formula, space group, case, functional, remark, theoretical E_gap [eV], measured
Li2O3, "Pn-3m, cubic", fixed Ag2O3 cell, r²SCAN+D3(BJ), -, 0.00, -
Al5GaN6, "P3m1, trigonal", -, GW (G0W0@PBE), -, 4.98, -
ZrSc2BaO6, "P21/c, monoclinic", -, HSE06 hybrid DFT, -, 4.70, -
tetragonal BaTiO3, P4mm, -0.75% biaxial strain in the (100) plane, DFT (PBE), -, 1.74, "unstrained BaTiO3 (perovskite, P4mm): band gap 3.3 eV (approximate)"
ordered Zr0.5Hf0.5O2, "Pnc2, orthorhombic", fixed ZrTiO4 cell, DFT (PBEsol), -, 4.50, -
Ga2NP, "P3m1, trigonal", "(0001) biaxial strain, ε = -1%", SCAN, -, 0.00, -
La4PdNiO8, C2/m, at 4.5 GPa, r²SCAN+rVV10, not the ground state, 0.00, -
ordered TiS0.5Se1.5, -, sheet, DFT (PBE), -, 0.00, -
cubic Na3SbSe4, -, "ε_biax = +2.4% in the (001) plane, all other strains zero", DFT (PBEsol), -, 0.73, -
ordered Sn0.5Ge0.5Te, "C2/m, monoclinic", -, HSE06@PBE, "doubtful: the step to a band edge, which was taken from another method's bands, may not hold here", 0.41, -
CuPt-ordered In2PAs, R3m, -, HSE06@PBE, -, 0.73, -
CaZnAsI, P3m1, -, HSE06 hybrid DFT, -, 0.53, -